Calculated properties

When 6H-CdI2 in P3m1, #156 is calculated with PET-OMAD-S+D3(BJ) (machine-learned potential), the ΔHf is -0.88 eV atom⁻¹. As measured, CdI2 (hexagonal) has a formation enthalpy of -203.3 kJ/mol (298 K).
We ran DFT (LDA) on Bi15Sb in R3m, #160 (remark: doubtful) and found that its N(E) within ~0.4 eV of EF is 0.193 states/eV per atom.
When Cl incorporated on the Te sublattice in Mo2S2SeTe in P3m1, #156 (1 in 4) is calculated with rev-vdW-DF2 (remark: doubtful), the substitution energy is -0.47 eV.
We ran DFT (PBE) on α-MoCl3 and found that its largest atomic spin magnetic moment is 1.622 Bohr magnetons.
We ran hybrid DFT (HSE06) on Zr substituting for Nb (site 2 of 2) in LaYNb2O8 in C2 (25% Zr) and found that its theoretical largest energy gap near the Fermi level is 4.440 eV, its theoretical energy gap between occupied and unoccupied states is 0.331 eV, its net spin magnetisation per cell is 1 Bohr magnetons and its largest atomic spin magnetic moment is 0.337 Bohr magnetons.
When Al3InSb3N in R3m, #160 is calculated with DFT (PBE), the average volume per atom is 25.1 Å^3/atom.
We ran PBE0@PBE on a (001) slab of orthorhombic SrF2 (3.7 Å film) and found that its valence band maximum below the vacuum level is 10.75 eV. Experiment gives SrF2 (Fm-3m) an ionisation energy of 10.96 eV (printed as work function, Fermi energy plus half the gap).
When a (11-20) slab of GaAl3N4 in P3m1, #156 (4.7 Å film) is calculated with PBE+D4, the valence band maximum below the vacuum level is 5.45 eV.